First-principles data

1. 4H-SiC, Au atom occupying a Si lattice site (Au_Si), 4H polytype, charge 0, spin 3/2, on the hexagonal site of Si, about C3v symmetry, nucleus: C with 4 Si at 1.88 to 1.89 Å, 4.77 Å from the atom with the most spin, mean of 3 alike: PBEsol on HSE06 geometries A_iso(¹³C) 4.53 MHz, ¹³C anisotropic hyperfine parameter b (A∥ = a + 2b) 1.33 MHz, site spin magnetisation (Voronoi-cell integration) 0.038 electrons
2. cubic diamond (C), pair made of a substitutional Be impurity and a substitutional Mg impurity (Be_C–Mg_C), charge +1, spin 1/2, about Cs symmetry, nucleus: C with 3 C at 1.47 to 1.51 Å and 1 Mg at 2.06 Å, 2.84 Å from the atom with the most spin: PBEsol on HSE06 geometries A_iso(¹³C) 4.60 MHz, ¹³C anisotropic hyperfine parameter b (A∥ = a + 2b) -0.51 MHz, site spin magnetisation (Voronoi-cell integration) -0.002 electrons